DFT results

At the rev-vdW-DF2//r2SCAN+rVV10 level, Zr(NMe2)4 adsorbed on α-quartz SiO2(0001) with 9.7 geminal silanols per nm² (coverage 0.70 per nm², reacted: ZrC8H25N4 (with H from the surface, on O)) (remark: the same calculation in r2SCAN+rVV10 missed its lab check; other products may be lower) shows a reaction energy for chemisorption from the gas, with reaction at the surface (negative = exothermic) of -1.86 eV.
At the ωB97M-V//r2SCAN+rVV10 level, BMe3 adsorbed on bare Si(100), with buckled dimers (p(2×2)) (coverage 0.85 per nm², reacted: split into BC2H6 (on Si) and CH3 (on Si), 1 B-C bond opened) (remark: the same calculation in r2SCAN+rVV10 missed its lab check; other products may be lower) shows a reaction energy for chemisorption from the gas, with reaction at the surface (negative = exothermic) of -2.24 eV.